Crystal, Symmetry, Case, Functional, Remark, Result
amorphous TiO2 with 4.1 OH per nm², -, "reaction O-H* + MoCl5 → O-MoCl4* + HCl at a full inhibitor layer of butanethiol (bound by BuSH + OH* → C4H9S* + H2O; 2.7 per nm²), less one molecule per cell,, 1.46 nm² cell", HSE06-D3(BJ)//r²SCAN+rVV10, "not checked against measurements; from a constrained structure, not a true saddle; one patch of a glass that a learned potential made; the true top may be higher", "apparent barrier (transition state vs. separated reactants) -0.51 eV; activation energy from the adsorbed state 1.46 eV; transition-state energy difference between the inhibited and uninhibited surfaces (inhibited − uninhibited, each at its best site) 0.61 eV"
bare Ru(0001) slab, -, "C atom (in C9H9O3Ru; bonded to 3 C and Ru, and to Ru of the surface) of the adsorbed product of the step Ru(dmbd)(CO)3 → C9H9O3Ru* + H* (Ru(dmbd)(CO)3 dissociates at a C-H bond of one of the diene's methyls; dmbd = 2,3-dimethylbutadiene), areal coverage of 0.99 per square nanometer", r²SCAN+rVV10, the product may have lower forms, d_min(C–C) 1.47 Å; C-C bond length (max) 1.52 Å; C-Ru bond distance 2.28 Å; C–Ru bond length to the surface 2.44 Å; z − z(top heavy atom of the adsorbate-free surface) 2.5 Å
monoclinic zirconia, P2_1/c, "V_O, 4-coordinate O site, mean O–Zr bond length 2.21 Å, spin-only moments 0 μB (charge 0) and 1 μB (charge -1)", HISS, from an extrapolated curve; such values missed their lab check, "relaxation energy in charge state -1, from the equilibrium geometry of charge state 0 0.69 eV; Huang–Rhys factor S for relaxation in charge state -1 from the geometry of charge state 0 14"
antipolar orthorhombic (Pbca) Hf0.5Zr0.5O2 with Y on 6.25% of the cation sites and F on 3.12% of the anion sites, -, "stress-free, one quasi-random Hf15Zr15Y2O62F2 cell", LDA, not checked against measurements, energy referenced to the polar Pca21 structure -13.6 meV per formula unit
amorphous In-Zn mixed oxide with a molar In-to-Zn ratio of 1:5, -, "O atom (bonded to 4 Zn; 3.64 Å from the defect) at interstitial H (charge -1; as a hydroxyl; nearest metals Zn at 2.4 Å, Zn at 2.5 Å, Zn at 2.5 Å, Zn at 2.5 Å and Zn at 2.6 Å)", r2SCAN, "such values missed their lab check; a learned potential made the glass; it may ionize in a larger cell; metals trap two of the electrons, and in HSE06 such forms are almost never as stable as charge +1", nuclear quadrupole coupling constant C_Q of ¹⁷O 1.51 MHz; ηQ 0.17
otherwise hydrogen-terminated Si(001) 2x1 surface, -, "reaction SiH3Cl(g) → SiH3* + Cl* (dissociative adsorption) at neighbouring atoms of two dimers in one row (bare Ge and bare Ge), in-plane supercell area 2.36 nm²", r²SCAN+rVV10, -, bond distance of the new Si-Ge bond in the product state 2.38 Å; bond distance of the new Cl-Ge bond in the product state 2.20 Å
bimolecular oxidative-addition reaction between Ru(C6H6)(g) and CH3OH(g) producing RuH(C6H6)(CH3O)(g), -, -, transition-state theory with Eckart tunneling on PBE0-D3(BJ)//ωB97X-D3(BJ) (ωB97X-V for some structures), "the same calculation in ωB97M-V missed its lab check on rates; needs a change of spin, so may be far slower; may be far slower at low pressure", "log₁₀ k∞ at 100 °C (singlet PES, k∞ in cm³ molec⁻¹ s⁻¹) -15.1; log₁₀ k∞ at 200 °C (singlet PES, k∞ in cm³ molec⁻¹ s⁻¹) -15.0; log₁₀ k∞ at 300 °C (singlet PES, k∞ in cm³ molec⁻¹ s⁻¹) -14.9; log₁₀ k∞ at 400 °C (singlet PES, k∞ in cm³ molec⁻¹ s⁻¹) -14.9"
gas-phase dissociative ionization e⁻ + SiBr(OMe)3 → SiBr(OMe)2 + OCH3⁺ (rearranged) + 2 e⁻, -, -, r²SCAN-D4//ωB97X-D3(BJ), not checked against measurements, thermochemical reaction threshold ΔE(0 K) 12.26 eV
ligand dissociation Ir(CH3C(O)CHC(CH2)O)* → Ir* + CH3C(O)CHC(CH2)O* on the mixed Al/Ir-terminated (110) face of IrAl, -, -, harmonic transition-state theory on r²SCAN+rVV10//rev-vdW-DF2, the same calculation in rev-vdW-DF2 missed its lab check on barriers; an earlier saddle may be higher; the saddle is mainly another motion than the bond's breaking, log10 of the forward rate constant in s⁻¹ at 200 °C -0.8; log10 of the forward rate constant in s⁻¹ at 300 °C 1.8; log10 of the forward rate constant in s⁻¹ at 400 °C 3.6; log10 of the reverse reaction rate per site in s⁻¹ at unit coverages and 300 °C 2.6
"otherwise hydrogen-covered, 2×1-reconstructed (001) surface of silicon", -, "reaction Ga(C2H5)2* → GaH(C2H5)* + C2H4(g) (β-hydride elimination; the group's β H atom goes to the Ga atom that bore the alkyl) at the two atoms of one dimer (Si-Ga(C2H5)2 and Si-H), A_cell = 2.36 nm²", r²SCAN+rVV10, -, final-state H–Ga bond length (new bond) 1.56 Å
2H-MoSe2 (P63/mmc) with N on 6.25% of the Se sites (2.0×10²¹ cm⁻³), -, "bulk layered crystal, periodic array of neutral dopants, at the undoped r2SCAN+rVV10 lattice, no spin-orbit coupling", TASK on r²SCAN+rVV10 geometries, not checked against measurements; its carriers are neither clearly free nor bound; the valence band edge is ill-defined, calculated mean energy of the lowest impurity band in the gap (above the valence band edge) 0.08 eV; calculated bottom of the lowest impurity band in the gap (above the valence band edge) -0.35 eV; calculated top of the lowest impurity band in the gap (above the valence band edge) 1.13 eV; filling of the lowest impurity band in the gap 50 %; share on N of the lowest impurity band in the gap 9.0 %; share on N's neighbors of the lowest impurity band in the gap 64 %
alpha-quartz silica, P3_221, "Zn_Si, charge -1, spin 1/2, about C2 symmetry, nucleus: O with 2 Si at 1.61 to 1.63 Å, 2.56 Å from the atom with the most spin, mean of 2 alike", HSE06, -, ¹⁷O isotropic hyperfine coupling constant 0.22 MHz; b(¹⁷O) in A∥ = a + 2b -1.41 MHz; ¹⁷O quadrupolar coupling constant CQ -5.01 MHz; quadrupolar asymmetry parameter ηQ 0.37; site spin magnetisation (Voronoi-cell integration) 0.007 electrons; integrated p spin density inside the atomic PAW sphere 0.006 electrons
"hydroxylated α-Al2O3(0001), with 15.3 bridging OH per nm²", -, "reaction O-AlMe(OiPr)* + O3 → O-Al(OiPr)(OOOMe)* (oxidant's insertion; following O-H* + AlMe2(OiPr) → O-AlMe(OiPr)* + CH4; the grafted Al is bonded to one O and one OH of the surface), 1.37 nm² cell", transition-state theory on rev-vdW-DF2//r²SCAN+rVV10, not checked against measurements; a barrierless path may exist; a higher saddle may lie on the way; a lower path may exist; its electronic state is in doubt; one determinant describes ozone poorly; the saddle covers only a later part of the step; the saddle may be that of another motion, common logarithm of the rate constant in s⁻¹ for going from the path's initial state over the barrier at 100 °C 11.2; common logarithm of the rate constant in s⁻¹ for going from the path's initial state over the barrier at 200 °C 11.5; common logarithm of the rate constant in s⁻¹ for going from the path's initial state over the barrier at 300 °C 11.6; common logarithm of the rate constant in s⁻¹ for going from the path's initial state over the barrier at 400 °C 11.7
gaseous SiHCl2SiCl2, -, -, ωB97M-V//ωB97X-D3(BJ), not checked against measurements, adiabatic IE 7.38 eV
"layered hexagonal GaN alloyed with Sc (50% of the cation sublattice), flat layers imposed", -, "0 GPa, Ga24Sc24N48 quasirandom supercell, single configuration", r²SCAN+rVV10, the same calculation in HSE06 missed its lab check, calculated band gap (counting any defect levels) 1.76 eV
gaseous WI3⁺, -, "triplet, cation of: tungsten triiodide", ωB97X-D3(BJ), a ground state's spin is unsure, zero-point energy EZP 0.054 eV
substitutional Sn at a top-layer Si site of Co/Si-terminated CoSi(100), -, -, r²SCAN+rVV10 on rescaled rev-vdW-DF2 geometries, the same calculation in rev-vdW-DF2 missed its lab check on pure metals; the slab may have a lower magnetic state, "seg. energy (ref. like site at depth 4.4 Å, negative favors this site) -2.31 eV"
gas-phase reaction HfF3Cl → HfF2Cl + F, -, -, PBE0-D3(BJ), not checked against measurements, ΔH_diss(298 K) of the bond 647.8 kJ mol⁻¹; reaction entropy at 298 K and 1 bar 146 J/(mol K)
Mo(OH)F4 adsorbed on Mo(110), -, -, rev-vdW-DF2, -, "shortest bond from adsorbate Mo to surface Mo 2.47 Å; shortest F–Mo bond length between adsorbate and surface 2.11 Å; shortest O–Mo bond length between adsorbate and surface 2.20 Å; r_max(Mo–F), adsorbate-internal bonds 2.09 Å; r(Mo–O) within the adsorbate 2.26 Å; r(O–H) within the adsorbate 0.98 Å"
amorphous SiO2 with one OH group per six Si atoms (Si36O75H6 model), -, one CO2 molecule, r²SCAN on r²SCAN+rVV10 geometries, not checked against measurements; the glass is a bond-switching model; in some cells a lower path may be missing, "median permeation barrier over 5 cells (highest point on the lowest-barrier path through the glass, relative to the free gas) 0.82 eV; migration barrier from the lowest-energy site to the highest saddle point on the most favorable path through the glass, median across 5 simulation cells 0.98 eV"
amorphous InGaZnO4 of low density (5.24 g/cm³), -, "H atom (neighbours Ga at 1.65 Å (which has 3 O), Ga at 1.84 Å (3 O); nearest O at 2.72 and 2.81 Å) at an O vacancy holding one H (charge +1; as H on metal; the missing O was bonded to 2 Ga and 1 Zn; nearest metals Ga at 1.7 Å, Ga at 1.8 Å, Zn at 3.4 Å, Ga at 3.9 Å and In at 3.9 Å)", LAK on r²SCAN geometries, "such values missed their lab check, which had only other elements; a learned potential made the glass", ²H quadrupolar coupling constant (C_Q) 0.086 MHz; ηQ 0.09
cassiterite (tin dioxide), -, Pd_i, HSE06, a lower state may be missing; less sure for a partly filled d or f shell; the host's gap may be too narrow; this method missed its lab check, (4+/3+) level relative to the valence band maximum 0.60 eV; (4+/3+) level's depth below the conduction band minimum 2.26 eV; (3+/2+) level relative to the valence band maximum 1.19 eV; (3+/2+) level's depth below the conduction band minimum 1.67 eV; (2+/+) level relative to the valence band maximum 2.33 eV; (2+/+) level's depth below the conduction band minimum 0.53 eV
the gas-phase dissociative electron attachment e⁻ + SiH2Cl2 → SiH2Cl⁻ + Cl, -, -, ωB97M-V//ωB97X-D3(BJ), not checked against measurements, thermochemical reaction threshold ΔE(0 K) 2.85 eV
B-doped wurtzite AlN with B on 4.17% of cation sites, -, "(0001) thin film under +3% biaxial strain, one quasirandom Al46B2N48 supercell", r²SCAN+rVV10, -, mass density ρ 3.163 g/cm³; effective polar phonon frequency normal to the c axis 611 cm⁻¹; effective frequency of polar phonons polarised along c 590 cm⁻¹
"Ga–P bond scission in Ga(OH)2(H2O)-PH2, a molecular model of GaP, via acidic hydrolysis with H3O⁺ in water", -, "1 further explicit water, etchant at 1 mol/L, hydrolysis", DLPNO-CCSD(T)/CBS//B3LYP-D4 plus ωB97M-V/SMD solvation, "this method missed its lab check; includes the metal's uptake of water; the metal may hold too few waters; with so few waters the separated reactants lie too high, so the etchant seems too reactive", "ΔG(separated reactants → reactant complex) at 25 °C -23.2 kJ mol⁻¹; Gibbs free energy change from the isolated reactants to the first transition state, which involves hydrogen transfer, at 25 °C 39.7 kJ mol⁻¹; G(intermediate) − G(separated reactants) at 25 °C (bond intact, no new metal-bound group other than water) -9.2 kJ mol⁻¹; Gibbs free energy of the product complex relative to the separated reactants at 25 °C -12.9 kJ mol⁻¹"
bixbyite indium oxide, -, "Cd_In, most favourable atomic arrangement for each defect charge", HSE06, the supercell may bias an open shell's anisotropy; not checked against measurements, "change in defect formation energy at -1.5% volumetric strain under hydrostatic deformation, charge state 0 42 meV; change in defect formation energy at +1.5% volumetric strain under hydrostatic deformation, charge state 0 -44 meV; strain-induced change in formation energy of the defect in charge state 0, most favourable orientation, (001) biaxial strain of -2% 31 meV; strain-induced change in formation energy of the defect in charge state 0, most favourable orientation, (001) biaxial strain of +2% -93 meV; formation enthalpy change of the defect in charge state 0 with uniaxial loading along [110] to -1% strain, preferred orientation -11 meV; formation enthalpy change of the defect in charge state 0 with uniaxial loading along [110] to +1% strain, preferred orientation -27 meV"
amorphous HfO2 with 6.7 OH per nm², -, "reaction PCl3 → PCl2* + Cl*, 1.19 nm² cell, gas at 10 Pa", transition-state theory on ωB97M-V//r²SCAN+rVV10, "r2SCAN+rVV10 missed its lab check on sticking probabilities; an unconfirmed saddle; one patch of a glass that a learned potential made; other bonds change too; the product can fall back, so it assumes a further step that takes 1 s; with estimated vibrations", "log₁₀ of the net reaction rate per surface site (s⁻¹) at 150 °C, side reactions ignored 2.7; log₁₀ of the net reaction rate per surface site (s⁻¹) at 250 °C, side reactions ignored 1.9; log₁₀ of the net reaction rate per surface site (s⁻¹) at 350 °C, side reactions ignored 1.4; log₁₀ of the net reaction rate per surface site (s⁻¹) at 450 °C, side reactions ignored 0.9"
the aqueous cleavage of the Si-Ge bond of Si(GeH3)2F-GeH3 (a cluster model of SiGe) by water, -, "3 further explicit waters, in pure water, associative path", LC-ωPBE-D3(BJ)/SMD//B3LYP-D4, this method missed its lab check, Gibbs free energy of the product complex relative to the separated reactants at 25 °C -56.9 kJ mol⁻¹
HF2⁻ attack on a WO2(OH)-OWO2OH cluster representing WO3 with W–O bond rupture in aqueous medium, -, "3 additional explicit water molecules, 1 M etchant, pathway in which the metal first binds the incoming group", ωB97M-V/C-PCM//B3LYP-D4, "this method missed its lab check; includes the metal's uptake of water; the metal may hold too few waters; forms with a further bridge, which can be much lower, were left out", "ΔG(separated reactants → reactant complex) at 25 °C -67.3 kJ mol⁻¹; relative Gibbs energy of intermediate 1 (bond intact, new group other than H2O on the metal center, 25 °C, separated reactants = 0) -66.2 kJ mol⁻¹; ΔG_TS2 (W-F bond forming + H transfer, T = 25 °C, relative to the free reactants) -61.9 kJ mol⁻¹; relative Gibbs energy ΔG of INT2 (bond uncleaved, incoming non-water group bound to the metal, 25 °C, separated reactants as zero) -116.3 kJ mol⁻¹; Gibbs free energy of the product complex relative to the separated reactants at 25 °C -64.8 kJ mol⁻¹"
an isolated pair of neutral Sn and Cs atoms, -, "lowest electronic state found, positive if the Cs end is positive", scalar-relativistic r²SCAN, -, electric dipole moment μ(r = 1.4 Å) 5.51 D; electric dipole moment μ(r = 1.5 Å) 5.78 D; electric dipole moment μ(r = 1.6 Å) 5.96 D; electric dipole moment μ(r = 1.8 Å) 6.20 D; electric dipole moment μ(r = 2 Å) 6.39 D; electric dipole moment μ(r = 2.2 Å) 6.61 D
hydrogen abstraction from HCOOH* by hfac* yielding HCOO* and Hhfac* on the (111) face of rhodium, -, "Hhfac: hexafluoroacetylacetone (enol), hfac: hexafluoroacetylacetonate", harmonic transition-state theory on RPBE//rev-vdW-DF2, -, log10 of the reverse reaction rate per site in s⁻¹ at unit coverages and 300 °C 9.0
the gas-phase dissociative electron attachment e⁻ + GeMe3(OiPr) → GeMe3 + OiPr⁻, -, -, ωB97M-V//ωB97X-D3(BJ), not checked against measurements, thermochemical reaction threshold ΔE(0 K) 2.33 eV